We ran r2SCAN+rVV10 on the reaction Hf(NMe2)4 → HfC8H24N4(H)* (in which the surface's O-H bond parts, with what it took from the surface in brackets; Hf(NMe2)4 = tetrakis(dimethylamido)hafnium) at a full inhibitor layer of 1,2,4-triazole (bound by triazole + OH* → C2H2N3* + H2O; 4.2 per nm²) on amorphous HfO2 surface with an OH density of 6.7 nm⁻² (slab cell with a surface area of 1.19 nm²) (remark: one patch of a glass that a learned potential made) and found that its QTAIM charge of the reacting O atom at the transition state is -1.35 e, its QTAIM charge of the reacting H atom at the transition state is 0.56 e and its QTAIM charge of the reacting N atom at the transition state is -1.18 e.

When the reaction O-H* + HfCl4 → O-HfCl3* + HCl on dried amorphous SiO2 surface exposing strained Si sites (free OH density 1.4 nm⁻²) (slab cell with a surface area of 1.45 nm²) is calculated with r2SCAN+rVV10 (remark: one patch of a glass that a learned potential made; the slab has a lower form), the QTAIM charge of the reacting O atom at the transition state is -1.47 e, the QTAIM charge of the reacting H atom at the transition state is 0.48 e, the QTAIM charge of the reacting Hf atom at the transition state is 2.48 e and the QTAIM charge of the reacting Cl atom at the transition state is -0.53 e.

We ran r2SCAN+rVV10 on the reaction AsH3 → AsH2* + H* on amorphous Al2O3 surface with an OH density of 7.2 nm⁻² (slab cell with a surface area of 1.11 nm²) (remark: one patch of a glass that a learned potential made; the slab has a lower form) and found that its QTAIM charge of the reacting O atom at the transition state is -1.44 e, its QTAIM charge of the reacting Al atom at the transition state is 2.56 e, its QTAIM charge of the reacting As atom at the transition state is 1.00 e and its QTAIM charge of the reacting H atom at the transition state is -0.58 e.